compound & system & functional & d(Mo–O_carboxyl) [Å] & shortest Mo–O(hydroxide) distance [Å] & longest Mo–O(hydroxide) bond length [Å] & distance from Mo to the nearest coordinated water oxygen [Å] & maximum Mo–O(water) bond length [Å] \\
\hline
[Mo(C₂O₄)(OH)₂(H₂O)₂] in aqueous solution & distorted octahedral, triplet, ligand bound by 2 carboxyl O; ligand, in any protonation state: oxalate & B3LYP-D4/C-PCM with no outer waters & 2.070 & 1.896 & 1.909 & 2.170 & 2.257 \\